Q: What does TPSS give for zinc blende BeO (remark: doubtful: it includes the strain energy of another functional's geometry)?
A: The energy relative to the P42/mnm structure is -12.18 meV/atom.

Task: estimate the DFT-LDA result for hexagonal MgS in P63mc, hexagonal (P63mc starting geometry).
Answer: energy relative to the P42/mnm structure -26.86 meV/atom

Task: estimate the SevenNet-0 (machine-learned potential) result for Zr2N in I41/amd.
Answer: energy relative to the P42/mnm structure 4.68 meV/atom